First-principles data

formula & symmetry & theory & computed band gap [eV] \\
\hline
PtAlF6 & C2/m & HSE06 & 0.0 \\